| Compound | Space group | Case | Method | Remark | ²⁷Al C_Q [MHz] | net spin within the atom's Voronoi cell [electrons] |
|---|---|---|---|---|---|---|
| alpha-alumina | R-3c | defect pair of a substitutional carbon impurity at the oxygen site and a vacancy on the oxygen sublattice, charge +1, spin 1/2, about C1 symmetry, nucleus: Al with 4 O at 1.77 to 2.03 Å and 1 C at 1.87 Å, 1.87 Å from the atom with the most spin | PBEsol on HSE06 geometries | - | -16.1 | 0.006 |
| aluminum nitride | - | substitutional oxygen impurity at the nitrogen site, charge 0, spin 1/2, about Cs symmetry, nucleus: Al with 3 N at 1.88 to 1.94 Å and 1 O at 2.03 Å, with the most spin, mean of 2 alike | r2SCAN on HSE06 geometries | this charge is never the stable one | 9.41 | 0.194 |